Within TM, MoNb2TaS8 [Pmm2] is found to have a density of states within about 0.4 eV of the Fermi level of 0.566 states/eV per atom.

Within SOGGA, naldrettite (Pd2Sb) is found to have a density of states within about 0.4 eV of the Fermi level of 0.274 states/eV per atom.

Co6Hf3B3Si2Ge [Fmm2] (-1.5% equibiaxial strain in (001)) was studied in WC, where its density of states within about 0.4 eV of the Fermi level equals 0.528 states/eV per atom.

Sn4Rh5CoY4 [Pm] (at the lattice parameters of Sc4CoRh5Sn4) was studied in DFT (PBEsol) (remark: doubtful: the average over energy may be far from the value at the Fermi level itself, and can even change the other way), where its density of states within about 0.4 eV of the Fermi level equals 0.549 states/eV per atom.

BiScBa2O6 [P4/mmm] (P4/mmm configuration, 33% heteroatomic pairs) was studied in DFT-LDA, where its density of states within about 0.4 eV of the Fermi level equals 0.213 states/eV per atom.

Ga8Pt3Pd [Pm-3m] was studied in PBEsol+SOC (remark: doubtful), where its density of states within about 0.4 eV of the Fermi level equals 0.350 states/eV per atom.

Nb2CrFe3 [P63/mmc] (+2.4% uniaxial strain along [0001]) was studied in HISS, where its density of states within about 0.4 eV of the Fermi level equals 0.441 states/eV per atom, its spin polarisation near the Fermi level equals 48.94 % and its largest spin moment on one atom equals 3.030 μB.

Within r2SCAN+rVV10, Os4O5 [Cmcm] (at the lattice parameters of Fe4O5) is found to have a density of states within about 0.4 eV of the Fermi level of 0.727 states/eV per atom.

Within r2SCAN-L, AlMn2Si [I4/mmm] (ferromagnetic configuration) is found to have a density of states within about 0.4 eV of the Fermi level of 0.501 states/eV per atom, a spin polarisation near the Fermi level of -39.10 % and a largest spin moment on one atom of 2.168 μB.

Within OFR2, Sn3TiS4Te4 [C2] (+1.5% equibiaxial strain in (100)) is found to have a density of states within about 0.4 eV of the Fermi level of 0.391 states/eV per atom.

AgLiNi4Zr4 [P4/mbm] was studied in SOGGA, where its density of states within about 0.4 eV of the Fermi level equals 0.806 states/eV per atom and its energy relative to the P4/m order equals 4.263 meV/atom.

In3La4 [R-3] was studied in HISS, where its density of states within about 0.4 eV of the Fermi level equals 0.776 states/eV per atom.

AuAg3Ti3 [Cmmm] (-2.4% equibiaxial strain in (010)) was studied in MS-B86bl, where its density of states within about 0.4 eV of the Fermi level equals 0.502 states/eV per atom, its spin polarisation near the Fermi level equals 11.62 % and its largest spin moment on one atom equals 0.670 μB.

Ni5Si2 [C2/c] (at the lattice parameters of Pd5Si2) was studied in optPBE-vdW, where its density of states within about 0.4 eV of the Fermi level equals 0.883 states/eV per atom.

Within DFT (r2SCAN), Al3VC2P2 [P-3m1] is found to have a density of states within about 0.4 eV of the Fermi level of 0.326 states/eV per atom.

AlCuAu2Te4 [Aem2] (at 1 GPa) was studied in DFT (PBEsol), where its density of states within about 0.4 eV of the Fermi level equals 0.505 states/eV per atom.